GGA-PBEsol predicts that P-segregated Mo(110)/wz-AlN(000-1) coincidence interface, N-terminated (area per solute 0.84 nm², supercell with 6:5 surface cells, rotation angle 19.5°, in-plane strains in AlN of 1.4% and -0.6%) (remark: the same calculation in r2SCAN missed its lab check; an idealized interface, with no sites tried inside the AlN; includes a transfer of charge that parted faces wouldn't have) has a change in ideal work of separation per segregant atom, Rice-Wang thermodynamic model, segregant on the AlN fracture surface (negative if embrittling) of -2.46 eV.
RPBE predicts that P on the Si site at the coincidence interface between tetragonal WSi₂(110) and Ta-terminated TaN(0001) in the WC structure (area per solute 0.71 nm², supercell with 4:9 surface cells, rotation angle 0.2°, in-plane strains in TaN of 3.1% and 2.3%) (remark: the same calculation in r2SCAN missed its lab check; an idealized interface, with no sites tried inside the TaN; the conductor would break within itself first) has a change in ideal work of separation per segregant atom, Rice-Wang thermodynamic model, segregant on the WSi₂ fracture surface (negative if embrittling) of -0.10 eV.
r²SCAN gives Zr at the coincidence interface of Mo(110) with Ti-terminated TiN(111) (one solute atom per 0.98 nm², matched at 14:13 surface cells, rotated by 0.8°, TiN strained by 0.2% and -2.7%) (remark: this method missed its lab check; an idealized interface, with no sites tried inside the TiN) a Rice-Wang strengthening energy per solute atom (positive = strengthening, negative = embrittling), solute remaining on the Mo surface of -1.20 eV and a change in work of separation per area for cleavage that leaves the solute on molybdenum of -0.20 J/m².
RPBE gives the Au atom at the Cu/Ta₂N coincidence interface with Cu(111) parallel to Ta-terminated trigonal Ta₂N(0001) (area per solute 0.72 nm², supercell with 13:9 surface cells, rotation angle 13.9°, in-plane strains in Ta₂N of -1.2% and -1.2%) (remark: the same calculation in r2SCAN missed its lab check; an idealized interface, with no sites tried inside the Ta2N; the conductor would break within itself first) a change in ideal work of separation per segregant atom, Rice-Wang thermodynamic model, segregant on the Ta₂N fracture surface (negative if embrittling) of -0.75 eV.